Simulation summary

C9H7BrN2O4 (space group P21) | r2SCAN+rVV10 | m_h* along a: 2.3 m₀ | hole effective mass along [010]: 3.7 m₀